Simulation summary

At the rev-vdW-DF2 level, the elementary step cyclo[CH(SiI₃)CHCHCHCH]* → C5H5* + SiI₃* on Si-terminated ZrSi₂(021) (axes c < a < b) (remark: this method missed its lab check) shows a forward activation barrier from the adsorbed reactant of 0.99 eV and an apparent activation energy relative to the gas-phase reactant of -0.71 eV.

According to LAK on r2SCAN geometries, an O atom (bonded to 1 Ga and 2 Zn; to 2 Ga and 2 Zn without the defect; 2.97 Å from the defect) at an O vacancy (charge 0; the missing O was bonded to 2 Ga and 1 Zn; nearest metals Zn at 1.5 Å, Ga at 1.6 Å, Ga at 2.5 Å, Zn at 3.0 Å and Ga at 3.3 Å) in amorphous Ga-Zn oxide (Ga:Zn = 1:1) (remark: such values missed their lab check; a learned potential made the glass) has a ¹⁷O quadrupole coupling constant (C_Q) of -3.04 MHz.

According to r2SCAN on HSE06 geometries, a C dopant on an O site neighboring a C dopant on an O site in ordered Hf₀.₅Zr₀.₅O₂ [Pc, no. 7] (polar orthorhombic phase, Hf and Zr in alternate (001) planes, charge -1, spin 1/2, on the O site with 2 Hf and 2 Zr at a mean 2.19 Å and the O site with 2 Hf and 2 Zr at a mean 2.19 Å, about C1 symmetry, nucleus: Hf with 6 O at 2.04 to 2.28 Å and 1 C at 2.48 Å, 3.55 Å from the atom with the most spin, mean of 2 alike) (remark: this charge is never the stable one) has a site spin magnetisation (Voronoi-cell integration) of 0.066 electrons.

According to RPBE//rev-vdW-DF2, Al(CH₃CH(CH₂)CH₃)3F* → Al(CH₃CH(CH₂)CH₃)2F* + CH₃CH(CH₂)CH₃* on the Al/Ru-terminated RuAl(110) surface (remark: this method puts whole depositions too far uphill) has a reaction energy for separately adsorbed reactants and products of -1.03 eV.

At the HSE06 on r2SCAN geometries level, an O atom (neighbours Zn at 2.07 Å (which has 4 O), Zn at 2.12 Å (4 O), In at 2.16 Å (5 O), In at 2.20 Å (5 O); 3.0 Å from the defect) at an O vacancy holding one H (charge +1; as H on metal; the missing O was bonded to 1 In and 3 Zn; nearest metals Zn at 1.9 Å, Zn at 2.0 Å, In at 2.3 Å, Zn at 2.6 Å and Zn at 3.4 Å) in amorphous ternary oxide containing indium and zinc in a mole ratio of 1 to 2 (remark: such values missed their lab check; a learned potential made the glass) shows a ¹⁷O quadrupole coupling constant (C_Q) of -3.16 MHz and a quadrupole asymmetry parameter η of 0.42.

At the HSE06 level, V_O+H near the SiO₂/4H-SiC polar-face interfaces (5.0 Å into the amorphous SiO2 from interface 1, the Si face, (0001), of 4H-SiC against SiO2) (remark: one site in one model; not checked against measurements) shows a passivation energy E_pass vs. H₂ molecules at E_F = E_v + E_g/2 of 4H-SiC (exothermic if negative) of 0.24 eV.

According to LAK on r2SCAN geometries, an O atom (bonded to 1 In, 1 Ga and 2 Zn; 2.90 Å from the defect) at interstitial H (charge -1; as H on metal; nearest metals Zn at 1.6 Å, Zn at 1.7 Å, Ga at 2.5 Å, Zn at 2.5 Å and Ga at 3.0 Å) in amorphous In-Ga-Zn oxide (In:Ga:Zn = 2:1:3) (remark: such values missed their lab check; a learned potential made the glass; usually not the lowest form at this charge) has a ¹⁷O quadrupole coupling constant (C_Q) of -2.66 MHz.

According to r2SCAN+rVV10, a shorted FeCAP made of (001)-oriented Pca21 HfO₂ and (111)-oriented, carbon-terminated TiC electrodes (8 cation planes thick, rock-salt TiC strained to fit the film, single domain, polarization counted from cubic fluorite, at the interface that the polarization points away from) (remark: not checked against measurements; an electrode reconstructed; an interface reacted) has an area-normalised count of contacts from film hafnium to electrode carbon of 20.4 per nm², a minimum d(Hf–C) across the interface (film Hf, electrode C) of 2.07 angstrom, a mean separation of film Hf and electrode C atoms in contact across the interface of 2.56 angstrom, an area-normalised count of contacts from film hafnium to electrode titanium of 16.6 per nm², a minimum d(Hf–Ti) across the interface (film Hf, electrode Ti) of 3.33 angstrom and a mean separation of film Hf and electrode Ti atoms in contact across the interface of 3.62 angstrom.